Simulation summary

Task: estimate the r²SCAN result for La15AgO24 in I4/m.
Answer: E_f -3.5 eV/atom